Compound, System, Method, Remark, Result
non-crystalline Hf2Si2O5N2, "reaction Hf-O + HF → Hf-F + H-O of one molecule with one Hf-O bond, at one 2.23 Å bond picked as typical, with the attacked Hf bonded to 3 O and 2 N, and the leaving O to 1 Si and 2 Hf at angles of 117° and 129° to the bond, in the product", r²SCAN+rVV10, a learned potential made the glass; other bonds change too; the molecule falls apart with no barrier, separation between the Hf under attack and the departing O 3.35 Å; distance between the attacked Hf and the F of the molecule 2.03 Å; separation between the incoming molecule's F and the transferred H 3.27 Å; distance of the transferred hydrogen atom from the leaving oxygen atom 1.04 Å
non-crystalline HfSiO4, "reaction Hf-O + HCl → Hf-Cl + H-O of one molecule with one Hf-O bond, at one 1.99 Å bond picked for a low transition state, with the attacked Hf bonded to 5 O, and the leaving O to 1 Si and 1 Hf at an angle of 109° to the bond, with the molecule beside it, before it reacts", r²SCAN+rVV10, a learned potential made the glass, separation between the Hf under attack and the departing O 1.99 Å; distance between the attacked Hf and the Cl of the molecule 3.47 Å; separation between the incoming molecule's Cl and the transferred H 1.31 Å; distance of the transferred hydrogen atom from the leaving oxygen atom 3.81 Å